otherwise hydrogen-terminated Si(001) 2x1 surface, reaction SiH3CH3(g) → SiH3* + CH3* (dissociative adsorption) at the two atoms of one dimer (bare Ge and bare Ge), cell cross-section 2.36 nm² parallel to the surface by r2SCAN+rVV10 -> interatomic distance of the newly created Si-Ge bond in the reaction product 2.37 Å, interatomic distance of the newly created C-Ge bond in the reaction product 1.97 Å